Computed values

At the DFT (r2SCAN) level, an In atom (bonded to 6 O; 2.83 Å from the defect) at interstitial H (charge -1; as H on metal; nearest metals Zn at 1.6 Å, Zn at 1.9 Å, In at 2.5 Å, Zn at 2.7 Å and In at 2.8 Å) in amorphous InGaZnO4 (cooled at 3 K/ps) (remark: such values missed their lab check, which had only other elements; a learned potential made the glass; usually not the lowest form at this charge; includes a lasting rearrangement of the glass) shows a quadrupole coupling C_Q of ¹¹⁵In of 257 MHz and a field-gradient asymmetry η of 0.68.